Computed values

At the PET-MAD-S 1.6 (machine-learned potential) level, Ge3S2Sn2Te3 (#8) (+0.5% uniaxial strain along [100]) shows a mean atomic volume of 27 Å^3/atom.
At the optB88-vdW level, IrRbS2 (#166) (on the lattice of KIrS2) shows a calculated lowest direct bandgap of 1.413 eV.
According to GGA-PBEsol, indium sulfide (In2S3) (#44) has a lowest Γ-point phonon frequency excluding acoustic modes (imaginary reported as negative) of 38.08 1/cm.
According to MACE-MPA-0 (machine-learned potential), AlCdCuS3 (#8) has a lowest Γ-point phonon frequency excluding acoustic modes (imaginary reported as negative) of 58.10 1/cm.
At the r²SCAN level, indium (In) (#63) (remark: doubtful: the k-mesh, or the interpolation on it, may be too coarse) shows an electronic DOS in a window of about ±0.2 eV centered on the Fermi energy of 0.460 states/eV per atom.
At the r²SCAN level, Sr4Ir4CdInSi2 (I4mm) (remark: without LO-TO splitting) shows an ω_max(Γ) of 383 1/cm.
According to PBEsol on HSE06 bands+SOC, zinc germanium phosphide (ZnGeP2) (#115) (+1% biaxial strain in the (001) plane) (remark: doubtful) has an electron mobility averaged over all directions at 300 K of 1470 cm²/Vs, a mean mobility of electrons parallel to the strained plane at T = 300 K of 1478 cm²/Vs, an electron mobility μ_⊥ (perpendicular to the strained plane, T = 300 K) of 1452 cm²/Vs, a hole mobility at 300 K averaged over x, y and z of 300.7 cm²/Vs, an average μ_h in the strain plane at 300 K of 295.7 cm²/Vs and a hole mobility μ_⊥ at 300 K (perpendicular to the strain plane) of 310.6 cm²/Vs. Experiment gives ZnGeP2 (I-42d) a hole mobility of 20 cm²/(V s) (1e+11 carriers per cm³, 298 K).
At the r²SCAN+D4 level, Mg2BeHgZn2S6 (C2) shows an average high-frequency dielectric constant of 5.181 and a directionally averaged long-wavelength refractive index of 2.276.
At the HISS level, Ag3CaGa2 (#65) shows an electronic DOS in a window of about ±0.2 eV centered on the Fermi energy of 0.252 states/eV per atom.
At the CHGNet 0.3.0 (machine-learned potential) level, AlB2-type magnesium diboride (#191) (+3% shear strain between [1-100] and [11-20]) shows a lowest Γ-point phonon frequency excluding acoustic modes (imaginary reported as negative) of 144.2 1/cm.
At the r²SCAN level, S3TeZn4 (#8) shows a formation energy per atom of -0.8 eV/atom.
At the PET-OMat-S (machine-learned potential) level, PbSc3 (#194) (remark: without LO-TO splitting) shows an ω_max(Γ) of 222 1/cm.